Simulation summary

Crystal	Symmetry	Theory	Remark	Result	lab value
monoclinic BaSi5PN9	Cm	DFT (r2SCAN)	-	cell volume per atom 11.8 Å³/atom	-
monoclinic FeClF	P2_1	a study of an altermagnet's splitting in HSE06 (with r2SCAN+U's k-mesh correction)	from a coarse k-mesh	HSE06-calculated average altermagnetic (AM) splitting of opposite-spin bands 0.020 eV	-
rhombohedral ordered FrI0.5Br2.5	R-3m	r2SCAN+rVV10	-	magnetic moment 0.00 Bohr magnetons per atom	-
tetragonal Li3SbSe4	I-42m	hybrid DFT (HSE06)	-	cell volume per atom 25.4 Å³/atom	-
triclinic cesium europium aluminum telluride (Cs3EuAlTe4)	P1	DFT (PBE)	-	cell volume per atom 51.5 Å³/atom	-
monoclinic CsB2F7	P2_1/m	r2SCAN0	-	cell volume per atom 17.2 Å³/atom	-
rhombohedral Sr2AsCl	R-3m	HSE06 with spin-orbit coupling	-	difference between the direct and fundamental band gaps (HSE06+SOC) 0.11 eV; HSE06 band gap reduction due to spin-orbit coupling 0.08 eV	-
KCoF4	Cm	DFT (r2SCAN)	-	cell volume per atom 13.8 Å³/atom	-
CaCr2O4	Fd-3m	r2SCAN+U	-	heat of formation -2.64 eV atom⁻¹	CaCr2O4 (phase not stated): formation enthalpy = -1830 kJ/mol (298 K)
RbFeS2	C2/c	DFT (PBE)	-	density 3.13 g/cm³; formation energy with respect to competing phases -59 meV per atom; energy of cohesion 3.82 eV atom⁻¹	density = 3.21 g/cm³ (X-ray density, X-ray diffraction)
B1 scandium arsenide	-	the RPA on formation and cohesion (on PBEsol's orbitals)	-	atomisation energy per atom within the random phase approximation (RPA) 4.69 eV atom⁻¹	cohesive energy = 945 kJ/mol, or 4.9 eV per atom (heats of formation)
tetragonal manganese uranium oxide (MnU2O6)	P4_2/mnm	r2SCAN+U, fully quasi-harmonic	-	α_V/3 (r2SCAN+U, full QHA, 300 K) 5.2 ppm/°C	-
orthorhombic Li2BeOF2	Cmc2_1	PBE0	-	cell volume per atom 8.9 Å³/atom	-
triclinic lead manganese oxide (PbMn19O20)	P1	r2SCAN+U	-	cell volume per atom 13.6 Å³/atom	-
ε-ferric oxyhydroxide	-	DFT (r2SCAN)	-	heat of formation -1.44 eV atom⁻¹	FeO(OH) (goethite, Pnma): formation enthalpy = -558.98 kJ/mol (298 K)
triclinic Na5B3O6(C2O4)	P-1	DFT (r2SCAN)	-	density 2.16 g/cm³; formation energy with respect to competing phases 178 meV per atom; energy of cohesion 5.36 eV atom⁻¹	-